O vacancy with added H near the interface of Al2O3 on GaN(0001), depth 0.8 Å in a-Al2O3 from interface 1 with the Ga face (0001) of GaN by DFT-HSE06 (remark: one site in one model; a lower structure may be missing; the passivant doesn't stay bonded at the defect; includes a wider rearrangement of the stack; its depth differs with its charge; not checked against measurements) → binding energy (positive if bound) relative to interstitial H 5.1 Å into the amorphous Al2O3 (Fermi level at the VBM of GaN) -0.79 eV